Simulation summary

| Compound | System | Theory | Remark | Result |
|---|---|---|---|---|
| β-Si3N4 | As_N defect, N site with Si coordination number 3 and average bond distance 1.74 Å, supercell moment 1 μB for charge -3, 0 μB for charge -4 | HSE | it has rearranged away from the named sites; one charge is never the lowest (negative U); an unsure charge correction; such values missed their lab check | relaxation energy (charge -3, from the geometry of charge -4) 0.94 eV; Huang Rhys factor (charge -3, from the geometry of charge -4) 35; effective phonon energy (charge -3, along the -3/-4 configuration coordinate) 22 meV; relaxation energy (charge -4, from the geometry of charge -3) 0.97 eV; Huang Rhys factor (charge -4, from the geometry of charge -3) 31; effective phonon energy (charge -4, along the -3/-4 configuration coordinate) 26 meV |
| Ru(0001), with a quarter layer of O in hcp hollows (2×2) | O atom (in C7H5O2Ru; bonded to C, and to Ru of the surface; one of 2 alike) of reacted RuCpEt(CO)2 (split into C7H5O2Ru (on Ru) and C2H5 (on Ru)), coverage 0.99 per nm² | RPBE ΔSCF on r2SCAN+rVV10 geometries | not checked against measurements; other products may be lower | core-level O 1s binding-energy shift (relative to O bonded to C in gaseous RuCpEt(CO)2, after adding the adsorbate-free surface's work function) -2.47 eV |
| amorphous SiO2 film surface with an areal OH density of 4.1/nm² | reaction [C2H3O2]* + Hf(NEtMe)4 → NEtMe* + [C2H3O2]Hf(NEtMe)3 (Hf(NEtMe)4 = tetrakis(ethylmethylamido)hafnium) at a full inhibitor layer of acetic acid (bound by AcOH + OH* → C2H3O2* + H2O; 3.4 per nm²), supercell area 1.45 nm², p_gas = 10 Pa | transition-state theory on HSE06-D3(BJ)//r2SCAN+rVV10 | not checked against measurements; an unconfirmed saddle; one patch of a glass that a learned potential made; the slab has a lower form; with estimated vibrations | log10 of the rate constant of the reaction from the adsorbed state in s⁻¹ (250 °C) 4.6 |
| Si-I | Mn interstitial migration, path: the lowest for long-range travel, charge +1 | r²SCAN | this method missed its lab check | lowest principal value of the saddle's elastic dipole less the ground state's orientation average (positive if it expands the crystal) 2.1 eV; middle principal value of the saddle's elastic dipole less the ground state's orientation average (positive if it expands the crystal) 3.5 eV; highest principal value of the saddle's elastic dipole less the ground state's orientation average (positive if it expands the crystal) 6.5 eV |
| oxygen vacancy, low-density amorphous InGaZnO4, 5.53 g/cc | structure 6, 168 atoms per cell, E_F = E_C, μ = ½E(O2) | HSE06 (relaxed in HSE06) | a learned potential made the glass; not checked against measurements | formation energy at the most stable site (charge 0) 2.22 eV |
| gas-phase reaction Se(tBu)Cl → SeCl + tBu | - | a collision-limit estimate on ωB97M-V//PBE0-D3(BJ) | not checked against measurements | log10 of an upper bound on the high-pressure rate constant in s⁻¹ (200 °C) -8.0; log10 of an upper bound on the high-pressure rate constant in s⁻¹ (300 °C) -3.3; log10 of an upper bound on the high-pressure rate constant in s⁻¹ (400 °C) 0.0 |
| normal Si-Si bond near the interface between SiO2 and Si0.5Ge0.5(001) strained to the Si lattice constant | 1.6 Å into the Si0.5Ge0.5 from interface 1, total charge 0, reaction: Si-Si + HF → Si-F + H-Si | HSE | one path at one site in one model; not checked against measurements | energy of the initial state relative to the neutral site alone and HF in the gas -0.16 eV; energy of the transition state relative to the neutral site alone and HF in the gas 1.90 eV |
| reaction Rh(acac)(cod)* → Rh(cod)* + acac* on Rh(111) precovered with 10.2 H per nm² | 1.57 nm² cell, acac: acetylacetonate, cod: 1,5-cyclooctadiene | harmonic transition-state theory on rev-vdW-DF2 | this method missed its lab check on clean surfaces' barriers; any barrier to entering the layer is left out; DFT didn't follow the whole path; may be too fast, as any rise to the separated fragments isn't counted | log10 of the reaction probability per collision from the gas (300 °C, if the layer doesn't block it) 0.0 |
| bare NiSi (010) substrate (Pnma axes, b < a, c) | O atom (bonded to C; one of 4 alike) of intact adsorbed W(CO)6, surface concentration Γ = 0.89 nm⁻² | RPBE ΔSCF on r2SCAN+rVV10 geometries | its lab check passed, but had no case like this; the thin slab distorts; the surface is metastable, as it has a lower form; a bond of the surface opens | core-level O 1s binding energy (from the Fermi level, calibrated to one measured line) 532.30 eV |
| vacuum-separated HfO2 (100) slab containing 2 cation planes and constructed from the nonpolar orthorhombic structure (space group Pbcn) | pristine surface, indexed using lattice parameters 4.9, 5.7 and 5.2 Å | LDA on r2SCAN+rVV10 geometries | not checked against measurements; the film left that phase as it relaxed, and what it became depends on the search | excess energy per surface area (mean of both faces, relative to the crystal) 1.501 J/m²; energy relative to the bulk monoclinic (P21/c) phase 1576.3 meV per cation; magnitude of the difference between its faces' vacuum levels 0.00 eV |
| CH3OH(ads) → CH3(ads) + OH(ads) on Mo(111) | - | RPBE//rev-vdW-DF2 | not checked against measurements | reaction energy (each species adsorbed separately) -1.29 eV |
| bare Ge(100), with buckled dimers (p(2×2)) | surface Ge atom (bonded to 3 Ge, and to N of the adsorbate; 0.5 Å below the adsorbate-free surface's top heavy atom) beside intact adsorbed SiMe3(NMe2), coverage 0.78 per nm² | PBEsol ΔSCF on r2SCAN+rVV10 geometries | its lab check passed, but had no case like this; a 3p hole stands in for the 3d one | core-level Ge 3d5/2 binding energy (from the vacuum level of the adsorbate-free surface, calibrated to one measured line) 34.14 eV; core-level Ge 3d5/2 binding-energy shift (relative to the substrate's own line) 0.32 eV |